First-principles data

DFT-r2SCAN run on platinum manganese (001) surface (P4/mmm, #123), Pt-terminated, with Mn beneath finished: E_vac − EF = 5.14 eV
DFT-r2SCAN run on GaVO2 (R-3m), (01-15) surface, ending in half a plane of Ga over O finished: E_vac − EF = 3.76 eV
DFT-r2SCAN run on SrPtGe (P2₁3, #198), dilute B_Ge center finished: solution energy at the solubility limit = 0.27 eV, change in volume on solute incorporation = -16.2 Å³ per solute atom
r2SCAN+rVV10 with HSE06 band edges run on Cd₄Te₃Se (Pmm2, #25), Se_Cd center, position 1a, x/a = 0, y/b = 0, z/c = 0 (remark: further charges may be stable) finished: transition level ε(+/0) measured from the VBM = 0.26 eV, transition level ε(+/0) measured down from the CBM = 1.14 eV, transition level ε(0/2-) measured from the VBM = 1.24 eV, transition level ε(0/2-) measured down from the CBM = 0.15 eV
DFT-r2SCAN run on Sc0.75Mn0.25Se (Fm-3m), random alloy finished: volume per atom = 20.3 Å³/atom
DFT-HSE06 run on CsGaSe₃ (P2₁/c, #14), I_Se center, Wyckoff 4e, x = 0.5, y = 0.67, z = 0.69 finished: transition level ε(+/-) measured from the VBM = 1.32 eV, transition level ε(+/-) measured down from the CBM = 1.41 eV
r2SCAN+rVV10 run on gallium monotelluride (C2/m, #12) finished: energy per unit area required to peel a layer from the bulk = 14.6 meV/Å^2, energy of exfoliation = 59 meV/atom, monolayer ionization potential = 5.23 eV, monolayer electron affinity χ = 3.40 eV
DFT-r2SCAN run on LaYV2O8 (I-4m2), (100) surface, ending in 2 O over LaYV2O4 finished: occupied surface-state energy referenced to the valence band top = 0.40 eV, direction-averaged surface stress (tensile positive) = 1.2 N/m
r2SCAN with HSE06 band edges run on orthorhombic LaScO3 (Pnma), Cl on O's site, site 4c at 0.47 0.25 0.6, in the growth that favours it most (remark: further charges may be stable) finished: defect formation enthalpy with the Fermi energy at midgap = 0.88 eV
PBE0 run on m-zirconium(IV) oxide, Hf_Zr-Nb_Zr associate finished: transition level ε(+/0) measured from the VBM = 4.18 eV, transition level ε(0/-) measured from the VBM = 4.82 eV
r2SCAN+rVV10 run on stannite-type Cu₂CdSiTe₄, self-trapped hole (remark: no self-trapped carrier was found) finished: trapping energy = 0.00 eV
r2SCAN with HSE06 band edges run on gamma-Ca2SiO4 (Pnma), O vacancy, site 8d at 0.16 0.56 0.3 (remark: further charges may be stable) finished: zero-phonon energy for hole capture at a centre of charge +1 = 3.23 eV, Franck–Condon relaxation energy on hole trapping by the +1 charge state = 2.78 eV, avg. phonon energy (h⁺ capture at q = +1) = 44 meV, lower bound to the Huang-Rhys S factor for hole capture at a centre in charge state +1 = 63.5, classical barrier height Eb for nonradiative h⁺ capture at q = +1 = 0.02 eV